Ti-doped monoclinic ZrO2 (P21/c) with 6.25% of cation sites substituted, ε_xx = ε_yy = -2% referred to the polar phase's (001) plane, this phase's own lowest-energy orientation, one SQS realization, Zr30Ti2O64 by LDA (remark: not checked against measurements) -> relative energy with respect to the ferroelectric Pca2_1 film -33.7 meV per formula unit
Hf0.5Zr0.5O2 + 6.25 at.% Ti (cation basis), orthorhombic Pbca, antipolar, ε_xx = ε_yy = -2% referred to the polar phase's (001) plane, this phase's own lowest-energy orientation, one SQS realization, Hf15Zr15Ti2O64 by PBEsol (remark: not checked against measurements) -> relative energy with respect to the ferroelectric Pca2_1 film -37.0 meV per formula unit
Ca-doped monoclinic Hf0.5Zr0.5O2 (P21/c) with Ca on 3.12% of cation sites and charge-compensating vacancies on 1.56% of O sites, ε_xx = ε_yy = +1% referred to the polar phase's (111) plane, this phase's own lowest-energy orientation, one SQS realization, Zr16Hf15CaO63 by r2SCAN (remark: not checked against measurements) -> relative energy with respect to the ferroelectric Pca2_1 film 26.5 meV per formula unit
tetragonal (P42/nmc) Hf0.5Zr0.5O2 with La on 6.25% of the cation sites and compensating vacancies on 1.56% of the O sites, clamped to the polar phase's (111) plane at 0% biaxial strain, in its own lowest orientation, one quasi-random Hf15Zr15La2O63 cell by HSE06 on r²SCAN+rVV10 geometries (remark: the same calculation in r2SCAN+rVV10 missed its lab check; the tetragonal cell is distorted, and is tetragonal only on average) -> relative energy with respect to the ferroelectric Pca2_1 film 16.8 meV per formula unit
ZrO2 in the monoclinic P21/c phase, pinned to the (111) surface mesh of the polar phase at +1% biaxial strain, own lowest-energy film orientation by HSE06 on r²SCAN+rVV10 geometries (remark: not checked against measurements) -> relative energy with respect to the ferroelectric Pca2_1 film 21.2 meV per formula unit
polar orthorhombic (Pca21) HfO2 with Al on 6.25% of the cation sites and compensating vacancies on 1.56% of the O sites, clamped to the polar phase's (001) plane at 0% biaxial strain, in its own lowest orientation, one quasi-random Hf30Al2O63 cell by PBEsol (remark: not checked against measurements) -> relative energy with respect to the ferroelectric Pca2_1 film 0.0 meV per formula unit
polar orthorhombic (Pca21) ZrO2 with Ca on 3.12% of the cation sites and compensating vacancies on 1.56% of the O sites, clamped to the polar phase's (111) plane at +3% biaxial strain, in its own lowest orientation, one quasi-random Zr31CaO63 cell by r2SCAN (remark: not checked against measurements) -> relative energy with respect to the ferroelectric Pca2_1 film 0.0 meV per formula unit
Y-doped monoclinic Hf0.5Zr0.5O2 (P21/c) with Y on 6.25% of cation sites and charge-compensating vacancies on 1.56% of O sites, ε_xx = ε_yy = +2% referred to the polar phase's (001) plane, this phase's own lowest-energy orientation, one SQS realization, Hf15Zr15Y2O63 by LDA (remark: not checked against measurements) -> relative energy with respect to the ferroelectric Pca2_1 film -65.3 meV per formula unit
Ce-doped Pbcn HfO2 (6.25 cat.% Ce), ε_xx = ε_yy = +2% referred to the polar phase's (111) plane, this phase's own lowest-energy orientation, one SQS realization, Hf30Ce2O64 by PBEsol (remark: not checked against measurements) -> relative energy with respect to the ferroelectric Pca2_1 film 46.4 meV per formula unit
antipolar orthorhombic (Pbca) ZrO2 doped with 6.25 cat.% Y, charge-compensated by oxygen vacancies on 1.56% of the O sites, ε_xx = ε_yy = -1% referred to the polar phase's (001) plane, this phase's own lowest-energy orientation, one SQS realization, Zr30Y2O63 by PBEsol (remark: not checked against measurements) -> relative energy with respect to the ferroelectric Pca2_1 film -10.9 meV per formula unit
tetragonal (P42/nmc) HfO2 with Mg on 3.12% of the cation sites and compensating vacancies on 1.56% of the O sites, clamped to the polar phase's (001) plane at 0% biaxial strain, in its own lowest orientation, one quasi-random Hf31MgO63 cell by LDA (remark: the same calculation in r2SCAN+rVV10 missed its lab check; the tetragonal cell is distorted, and is tetragonal only on average) -> relative energy with respect to the ferroelectric Pca2_1 film 54.8 meV per formula unit
antipolar orthorhombic (Pbca) HfO2, clamped to the polar phase's (001) plane at +2% biaxial strain, in its own lowest orientation by r2SCAN (remark: not checked against measurements) -> relative energy with respect to the ferroelectric Pca2_1 film -20.2 meV per formula unit
antipolar orthorhombic (Pbca) HfO2 doped with 3.12 cat.% Sr, charge-compensated by oxygen vacancies on 1.56% of the O sites, ε_xx = ε_yy = -3% referred to the polar phase's (111) plane, this phase's own lowest-energy orientation, one SQS realization, Hf31SrO63 by LDA (remark: not checked against measurements) -> relative energy with respect to the ferroelectric Pca2_1 film -30.8 meV per formula unit
Y+Nb co-substituted ZrO2 with the tetragonal P42/nmc structure (cation-site fractions: 6.25% Y, 6.25% Nb), ε_xx = ε_yy = 0% referred to the polar phase's (001) plane, this phase's own lowest-energy orientation, one SQS realization, Zr28Y2Nb2O64 by LDA (remark: the same calculation in r2SCAN+rVV10 missed its lab check) -> relative energy with respect to the ferroelectric Pca2_1 film 10.1 meV per formula unit
antipolar orthorhombic (Pbca) Hf0.5Zr0.5O2 doped with 6.25 cat.% Gd, charge-compensated by oxygen vacancies on 1.56% of the O sites, ε_xx = ε_yy = +2% referred to the polar phase's (111) plane, this phase's own lowest-energy orientation, one SQS realization, Hf15Zr15Gd2O63 by r²SCAN+rVV10 (remark: not checked against measurements) -> relative energy with respect to the ferroelectric Pca2_1 film -9.6 meV per formula unit
aluminum-doped ZrO2 in the polar Pca2_1 phase, Al on 6.25% of cation sites with compensating V_O on 1.56% of O sites, ε_xx = ε_yy = -2% referred to the polar phase's (001) plane, this phase's own lowest-energy orientation, one SQS realization, Zr30Al2O63 by LDA (remark: not checked against measurements) -> relative energy with respect to the ferroelectric Pca2_1 film -20.7 meV per formula unit
Pca2₁ Hf0.5Zr0.5O2 with 6.25% Ce on the cation sites, ε_xx = ε_yy = -1% referred to the polar phase's (001) plane, this phase's own lowest-energy orientation, one SQS realization, Hf15Zr15Ce2O64 by r2SCAN (remark: not checked against measurements) -> relative energy with respect to the ferroelectric Pca2_1 film 0.0 meV per formula unit
Pca2₁ ZrO2 with 6.25% Ce on the cation sites, ε_xx = ε_yy = -3% referred to the polar phase's (111) plane, this phase's own lowest-energy orientation, one SQS realization, Zr30Ce2O64 by LDA (remark: not checked against measurements) -> relative energy with respect to the ferroelectric Pca2_1 film -0.5 meV per formula unit
scandium-doped Hf0.5Zr0.5O2 in the polar Pca2_1 phase, Sc on 6.25% of cation sites with compensating V_O on 1.56% of O sites, ε_xx = ε_yy = +3% referred to the polar phase's (111) plane, this phase's own lowest-energy orientation, one SQS realization, Hf15Zr15Sc2O63 by HSE06 on r²SCAN+rVV10 geometries (remark: not checked against measurements) -> relative energy with respect to the ferroelectric Pca2_1 film 0.0 meV per formula unit
Sr-doped monoclinic ZrO2 (P21/c) with Sr on 3.12% of cation sites and charge-compensating vacancies on 1.56% of O sites, ε_xx = ε_yy = -2% referred to the polar phase's (001) plane, this phase's own lowest-energy orientation, one SQS realization, Zr31SrO63 by PBEsol (remark: not checked against measurements) -> relative energy with respect to the ferroelectric Pca2_1 film -27.6 meV per formula unit
Pca2₁ HfO2 with 6.25% Ti on the cation sites, ε_xx = ε_yy = -1% referred to the polar phase's (111) plane, this phase's own lowest-energy orientation, one SQS realization, Hf30Ti2O64 by r2SCAN (remark: not checked against measurements) -> relative energy with respect to the ferroelectric Pca2_1 film 0.0 meV per formula unit
Ba-doped monoclinic ZrO2 (P21/c) with Ba on 3.12% of cation sites and charge-compensating vacancies on 1.56% of O sites, ε_xx = ε_yy = 0% referred to the polar phase's (001) plane, this phase's own lowest-energy orientation, one SQS realization, Zr31BaO63 by HSE06 on r²SCAN+rVV10 geometries (remark: not checked against measurements) -> relative energy with respect to the ferroelectric Pca2_1 film -38.3 meV per formula unit
gadolinium-doped ZrO2 in the polar Pca2_1 phase, Gd on 6.25% of cation sites with compensating V_O on 1.56% of O sites, ε_xx = ε_yy = +3% referred to the polar phase's (001) plane, this phase's own lowest-energy orientation, one SQS realization, Zr30Gd2O63 by PBEsol (remark: not checked against measurements) -> relative energy with respect to the ferroelectric Pca2_1 film -22.4 meV per formula unit
antipolar orthorhombic (Pbca) ZrO2 with Ge on 6.25% of the cation sites, clamped to the polar phase's (111) plane at +2% biaxial strain, in its own lowest orientation, one quasi-random Zr30Ge2O64 cell by PBEsol (remark: not checked against measurements; the polar phase is strongly distorted) -> relative energy with respect to the ferroelectric Pca2_1 film 39.2 meV per formula unit
Ba-doped tetragonal (P42/nmc) HfO2 with Ba on 3.12% of cation sites and compensating vacancies on 1.56% of O sites, ε_xx = ε_yy = 0% referred to the polar phase's (111) plane, this phase's own lowest-energy orientation, one SQS realization, Hf31BaO63 by LDA (remark: the same calculation in r2SCAN+rVV10 missed its lab check; the tetragonal cell is distorted, and is tetragonal only on average) -> relative energy with respect to the ferroelectric Pca2_1 film 37.3 meV per formula unit
Mg-doped monoclinic Hf0.5Zr0.5O2 (P21/c) with Mg on 3.12% of cation sites and charge-compensating vacancies on 1.56% of O sites, ε_xx = ε_yy = -1% referred to the polar phase's (001) plane, this phase's own lowest-energy orientation, one SQS realization, Zr16Hf15MgO63 by r²SCAN+rVV10 (remark: not checked against measurements) -> relative energy with respect to the ferroelectric Pca2_1 film -28.9 meV per formula unit
polar orthorhombic (Pca21) Hf0.5Zr0.5O2, clamped to the polar phase's (111) plane at +3% biaxial strain, in its own lowest orientation, one quasi-random Hf16Zr16O64 cell by HSE06 on r²SCAN+rVV10 geometries (remark: not checked against measurements) -> relative energy with respect to the ferroelectric Pca2_1 film 0.0 meV per formula unit
Si-doped monoclinic Hf0.5Zr0.5O2 (P21/c) with 6.25% of cation sites substituted, ε_xx = ε_yy = -2% referred to the polar phase's (001) plane, this phase's own lowest-energy orientation, one SQS realization, Hf15Zr15Si2O64 by LDA (remark: not checked against measurements; the monoclinic phase is strongly distorted) -> relative energy with respect to the ferroelectric Pca2_1 film -26.6 meV per formula unit
scandium-doped ZrO2 in the polar Pca2_1 phase, Sc on 6.25% of cation sites with compensating V_O on 1.56% of O sites, ε_xx = ε_yy = -1% referred to the polar phase's (111) plane, this phase's own lowest-energy orientation, one SQS realization, Zr30Sc2O63 by r2SCAN (remark: not checked against measurements) -> relative energy with respect to the ferroelectric Pca2_1 film -0.7 meV per formula unit
Pca2₁ Hf0.5Zr0.5O2 with 6.25% Ge on the cation sites, ε_xx = ε_yy = +1% referred to the polar phase's (001) plane, this phase's own lowest-energy orientation, one SQS realization, Hf15Zr15Ge2O64 by r2SCAN (remark: not checked against measurements) -> relative energy with respect to the ferroelectric Pca2_1 film -4.9 meV per formula unit
Mg-doped monoclinic ZrO2 (P21/c) with Mg on 3.12% of cation sites and charge-compensating vacancies on 1.56% of O sites, ε_xx = ε_yy = +3% referred to the polar phase's (001) plane, this phase's own lowest-energy orientation, one SQS realization, Zr31MgO63 by HSE06 on r²SCAN+rVV10 geometries (remark: not checked against measurements) -> relative energy with respect to the ferroelectric Pca2_1 film -122.3 meV per formula unit
Ga-doped tetragonal (P42/nmc) Hf0.5Zr0.5O2 with Ga on 6.25% of cation sites and compensating vacancies on 1.56% of O sites, ε_xx = ε_yy = 0% referred to the polar phase's (111) plane, this phase's own lowest-energy orientation, one SQS realization, Hf15Zr15Ga2O63 by r2SCAN (remark: the same calculation in r2SCAN+rVV10 missed its lab check; the tetragonal cell is distorted, and is tetragonal only on average) -> relative energy with respect to the ferroelectric Pca2_1 film 15.7 meV per formula unit